cubic YH2(111)/rhombohedral Bi2Te3(0001) junction by r2SCAN+rVV10 (remark: this method failed a lab check: work of separation) → work of separation 1.02 J/m²
tetragonal ZrSiS(001)/fcc Au(100) junction, coincidence cell 4 by r2SCAN+rVV10 → work of separation 0.907 J/m², shortest distance across 2.43 Å, contact potential -0.293 eV
fcc Pt(111)/cubic HfB12(110) junction by r2SCAN+rVV10 → work of separation 4.81 J/m², shortest distance across 2.06 Å, contact potential 1.39 eV
cuprite Cu2O(111)/hexagonal K3As(0001) junction by r2SCAN+rVV10 → work of separation 1.23 J/m², shortest distance across 2.44 Å, interface dipole 3.27 eV
Pm-3m TbMg(100) on P-6m2 WC(10-10) by r2SCAN+rVV10 → work of separation 3.67 J/m², shortest distance across 2.25 Å, contact potential -2.57 eV
hexagonal MgB2(10-11)/fcc Cu(110) junction, coincidence cell 2 by r2SCAN+rVV10 → work of separation 2.57 J/m², shortest distance across 1.96 Å, contact potential -0.939 eV
orthorhombic Ni2Ge(001)/cubic TaN(100) junction by r2SCAN+rVV10 → work of separation 3.08 J/m², shortest distance across 1.93 Å, contact potential 1.76 eV
C15 YNi2(100)/δ-Ni2Si(100) junction by r2SCAN+rVV10 → work of separation 3.46 J/m², shortest distance across 2.28 Å, contact potential -1.88 eV
tetragonal Hf5Te4(110)/orthorhombic Ca2Ge(001) junction by r2SCAN+rVV10 (remark: this method failed a lab check: work of separation) → work of separation 0.965 J/m²
Fd-3m Ge(100) on I4/mcm SrS2(112) by r2SCAN+rVV10 → work of separation 0.906 J/m², shortest distance across 2.37 Å, interface dipole 1.58 eV
monoclinic HfS3(001)/cubic MgS(100) junction by r2SCAN+rVV10 → work of separation 0.305 J/m², shortest distance across 3.26 Å, interface dipole -0.236 eV
hexagonal Ti2AlC(0001)/rhombohedral CsICl2(01-12) junction by r2SCAN+rVV10 (remark: this method failed a lab check: work of separation) → work of separation 3.29 J/m²
cubic Ca(111)/tetragonal Nb3Si(110) junction by r2SCAN+rVV10 → work of separation 2.22 J/m², shortest distance across 3.08 Å, contact potential -1.37 eV
α-Ga(111)/orthorhombic CaAg(010) junction by r2SCAN+rVV10 → work of separation 1.92 J/m², shortest distance across 2.60 Å, contact potential 1.67 eV
Imma Zn2SnO4(101) [spinel (111)] on P-3m1 HfS2(0001) by r2SCAN+rVV10 → work of separation 0.395 J/m², shortest distance across 2.19 Å, interface dipole 1.45 eV
orthorhombic ZrGe2(010)/monoclinic HfS3(001) junction by r2SCAN+rVV10 (remark: this method failed a lab check: work of separation) → work of separation 1.54 J/m²
P312 SrGeTeO6(0001) on R-3 CaPtF6(01-12) by r2SCAN+rVV10 → work of separation 0.310 J/m², shortest distance across 2.64 Å, interface dipole -0.811 eV
fcc Pt(100)/orthorhombic ZrSi(010) junction by r2SCAN+rVV10 → work of separation 5.27 J/m², shortest distance across 2.33 Å, contact potential 1.28 eV
tetragonal BiOF(001)/cubic PbS(100) junction by r2SCAN+rVV10 → work of separation 0.425 J/m², shortest distance across 2.67 Å, interface dipole -0.201 eV
CsCl-type SmRh(110)/zircon-type CaCrO4(101) junction by r2SCAN+rVV10 (remark: this method failed a lab check: work of separation) → work of separation 3.04 J/m²
tetragonal BaTiO3(110)/monoclinic PrCuS2(110) junction by r2SCAN+rVV10 → work of separation 1.02 J/m², shortest distance across 2.07 Å, interface dipole -0.899 eV
vacancy-ordered double perovskite Cs2ZrCl6(111)/hexagonal CaAgP(10-10) junction by r2SCAN+rVV10 → work of separation 0.428 J/m², shortest distance across 2.86 Å, interface dipole -0.320 eV
cubic VN(100)/cubic ThN(100) junction by r2SCAN+rVV10 → work of separation 1.92 J/m², shortest distance across 2.51 Å, contact potential 1.42 eV
cubic AlAs(110)/rhombohedral CaSnF6(01-12) junction, coincidence cell 2 by r2SCAN+rVV10 → work of separation 0.720 J/m², shortest distance across 1.85 Å, interface dipole 1.22 eV
cubic NaCl(100)/1:2 ordered perovskite Ba3MgNb2O9(01-11) junction by r2SCAN+rVV10 → work of separation 1.07 J/m², shortest distance across 2.47 Å, interface dipole 0.256 eV
tetragonal Hf2Si(101)/tetragonal Hf2Ge(101) junction by r2SCAN+rVV10 → work of separation 4.92 J/m², shortest distance across 2.61 Å, contact potential -0.0581 eV
monoclinic MoO2(010)/hexagonal Ti2AlC(0001) junction by r2SCAN+rVV10 → work of separation 4.13 J/m², shortest distance across 1.88 Å, contact potential 1.35 eV
tetragonal CuAl2(211)/β-Mo2N(001) junction, coincidence cell 2 by r2SCAN+rVV10 → work of separation 2.77 J/m², shortest distance across 2.00 Å, contact potential 0.516 eV
rhombohedral La4Ti3O12(10-14)/TiO2(112) (I41/amd) junction, coincidence cell 2 by r2SCAN+rVV10 → work of separation 1.39 J/m², shortest distance across 1.83 Å, interface dipole -2.52 eV
P42/m La2Pd2O5(110) on Pnma YScO3(110) by r2SCAN+rVV10 → work of separation 1.97 J/m², shortest distance across 2.19 Å, interface dipole -1.53 eV
orthorhombic LaCrO3(110)/hexagonal MoSe2(0001) junction by r2SCAN+rVV10 → work of separation 0.378 J/m², shortest distance across 3.15 Å, interface dipole -0.403 eV
tetragonal SnO(001)/monoclinic Bi2In4S9(001) junction by r2SCAN+rVV10 → work of separation 0.411 J/m², shortest distance across 3.03 Å, interface dipole -0.952 eV